DFT results

Task: estimate the DFT-r2SCAN result for Zr2O9As2 (Cmce).
Answer: mean electron effective mass 1.40 m_e

Task: estimate the DFT-r2SCAN result for Sr3IrIn (Pmmn) (remark: metallic, and in good metals electrons carry most of the heat).
Answer: bulk over shear modulus 2.31, longitudinal sound speed 2.59 km/s, transverse sound speed 1.36 km/s, mean sound speed 1.52 km/s, Debye temperature 137 K and minimum lattice thermal conductivity 0.27 W/(m K)

Task: estimate the r2SCAN+rVV10 result for KCsSiTeS2 (C2/m).
Answer: band centre from the valence band top (filled shells, Te 5s) -9.85 eV, electrons per atom (filled shells, Te 5p) 4.8, band centre from the valence band top (filled shells, Te 5p) -1.03 eV, electrons per atom (filled shells, S 3p) 4.9 and band centre from the valence band top (filled shells, S 3p) -2.61 eV

Task: estimate the DFT-r2SCAN result for WO5Te (Cc).
Answer: mean Bader basin volume (W) 8.9 Å³, mean Bader basin volume (Te) 16.4 Å³ and mean Bader basin volume (O) 14.7 Å³